When SnSi2C3 in Cm, No. 8 is calculated with WC, the calculated band gap is 0.81 eV.

When La6ZnSnC2 in P4/mmm is calculated with revPBE, the calculated band gap is 0.00 eV.

We ran PBEsol on Co3Pd3In2Bi2 in Pmm2, No. 25 (+2% biaxial strain in the (010) plane, other dimensions held) and found that its calculated band gap is 0.00 eV.

When InGaPSb in Pmm2, No. 25 is calculated with vdW-DF-cx (remark: doubtful: so small a gap may close between the k-points), the calculated band gap is 0.03 eV.

When lithium arsenide in P63/mmc, No. 194 is calculated with HSE06@PBE, the calculated band gap is 1.18 eV.

We ran r2SCAN on La-123 (La-123) (at 2.5 GPa) and found that its calculated band gap is 0.00 eV.

We ran PBEsol on W2MoO9 in Cmmm and found that its calculated band gap is 0.24 eV.

We ran HSE06 on Pb2TiTaO6 in P4/mmm, No. 123 and found that its calculated band gap is 0.00 eV.